According to r²SCAN ΔSCF on r²SCAN+rVV10 geometries, a surface Hf atom (bonded to 6 O, and to Cl of the adsorbate; 1.9 Å below the adsorbate-free surface's top heavy atom) beside intact adsorbed HCl on monoclinic HfO$_2$($\bar{1}$11) hydroxylated to 2.3 bridged and 2.3 terminal OH groups/nm² (adsorbed at an areal density of 0.76/nm²) (remark: its lab check passed, but had no case like this; at best metastable, as a reacted form is lower; less sure for a transition metal in a compound) has a Hf 4f7/2 BE shift from the substrate signal of 0.22 eV, an initial-state contribution to the Hf 4f7/2 core-level shift relative to the substrate peak of 0.16 eV and a ΔBE_final(Hf 4f7/2) vs. substrate peak of 0.06 eV.